Simulation summary

Ba2NbO4 (space group I4/mmm); r2SCAN meta-GGA; modulus of rigidity: 55 GPa; tensile modulus: 143 GPa
Rb$_{12}$As$_{4}$Se$_{11}$ (space group P1); HSE06+D3; calculated direct gap E$_{g}$^dir: 1.66 eV; calculated energy gap including spin-orbit interaction: 1.62 eV; density: 3.87 g cm⁻³; energy above the convex hull of competing phases: 38 meV per atom